Calculated properties

We ran r2SCAN + Landauer transport on Ti substituting for Al at the Σ3 (111)[1-10] symmetric tilt grain boundary in CsCl-type NiAl (1.76 solute atoms per nm²) (remark: this method missed its lab check on pure metals' clean boundaries; may not be converged) and found that its ΔRA relative to the clean boundary is 0.121 fΩ m², its RA product is 0.821 fΩ m², its mean probability of electron backscattering at the interface is 47.0 % and its ballistic Landauer conductance per unit area is 0.5728 ×10¹⁵ S/m².